Simulation summary

filled skutterudite Ru₄PrSb₁₂, Ru 3d photoelectron line, reference: ruthenium, in space group 194 by DFT (r2SCAN) => electron binding energy with the Fermi level taken as zero 278.81 eV, core-level ΔEb -1.19 eV, initial-state component of the XPS chemical shift -1.43 eV, core-level shift due to final-state effects 0.24 eV